Q: What does HSE06 give for LaTiP2O8 (C2)?
A: The calculated gap between filled and empty levels is 3.224 eV and the largest spin moment on one atom is 0.756 μB.